{"formula": "NpO2F2", "sg": "R-3m", "xc": "rVV10", "calculated band gap [eV]": 0.29}
{"formula": "Pb3STe2", "sg": "Immm", "case": "+3% biaxial strain in the (010) plane", "xc": "HSE06", "calculated band gap [eV]": 0.95}
{"formula": "Au9Fe7", "sg": "I4/mmm", "case": "on the lattice of Fe7Pd9", "xc": "HSE06", "calculated band gap [eV]": 0.00}
{"formula": "NiCs2BrCl5", "sg": "I4mm", "case": "-1.2% biaxial strain in the (001) plane", "xc": "HSE06", "calculated band gap [eV]": 1.75}
{"formula": "CS14", "sg": "R-3m", "case": "-1.5% biaxial strain in the (0001) plane", "xc": "BEEF-vdW", "calculated band gap [eV]": 2.64}
{"formula": "Zr3HfO8", "sg": "I-42m", "case": "+0.75% biaxial strain in the (100) plane", "xc": "HSE06", "calculated band gap [eV]": 5.68}
{"formula": "CSe2", "sg": "Cmce", "case": "at 3 GPa", "xc": "r²SCAN+D3(BJ)", "calculated band gap [eV]": 1.42}
{"formula": "SnCdAg2TeS2Se", "sg": "Cm", "case": "+2.4% uniaxial strain along [010]", "xc": "PBEsol", "calculated band gap [eV]": 0.00}
{"formula": "β-KrF2", "case": "at 3 GPa", "xc": "DD-r²SCANH", "calculated band gap [eV]": 7.31}
{"formula": "Sn2SiGeO8", "sg": "Pmma", "xc": "DD-r²SCANH", "calculated band gap [eV]": 4.69}
{"formula": "C6H10O6", "sg": "C2", "xc": "ωB97X", "calculated band gap [eV]": 11.62}
{"formula": "AuSr2AsO6", "sg": "C2/m", "case": "+0.75% biaxial strain in the (010) plane", "xc": "HSE06", "calculated band gap [eV]": 3.25}
{"formula": "SnK2H5F", "sg": "I4mm", "xc": "PBEsol", "calculated band gap [eV]": 1.44}
{"formula": "Ga2Al4NiY", "sg": "R-3m", "xc": "r2SCAN", "calculated band gap [eV]": 0.00}
{"formula": "C16H8F4I2N2O2", "sg": "P-1", "xc": "optB86b-vdW", "calculated band gap [eV]": 1.93}
{"formula": "C10H16N2Se2", "sg": "P-1", "case": "at 1 GPa", "xc": "HSE06+D3", "calculated band gap [eV]": 3.47}
{"formula": "Tl2CuCl2Br2", "sg": "I4/mmm", "case": "+2% biaxial strain in the (110) plane", "xc": "r2SCAN", "calculated band gap [eV]": 0.00}
{"formula": "NiGeSe2", "sg": "P4/nmm", "xc": "r²SCAN+rVV10", "calculated band gap [eV]": 0.00}
{"formula": "FePdS2", "sg": "P-6m2", "case": "at 8 GPa", "xc": "HISS", "calculated band gap [eV]": 0.00}
{"formula": "NaLiWO4", "sg": "I-4", "xc": "r2SCAN", "calculated band gap [eV]": 5.67}
{"formula": "chalcopyrite GaAgS2", "sg": "I-42d", "case": "-0.8% biaxial strain in the (100) plane", "xc": "evGW0@r²SCAN", "calculated band gap [eV]": 2.43, "experiment": "unstrained GaAgS2 (chalcopyrite, I-42d): band gap = 2.55 eV"}
{"formula": "LiBGeS4", "sg": "I-4", "case": "I-4 order with 78% unlike pairs", "xc": "HSE06", "calculated band gap [eV]": 2.59}
{"formula": "Cu4AuAg", "sg": "C2/m", "case": "-1.5% uniaxial strain along [010]", "xc": "r2SCAN", "calculated band gap [eV]": 0.00}
{"formula": "Hg7S6Te", "sg": "R-3m", "xc": "HSE06", "calculated band gap [eV]": 0.00}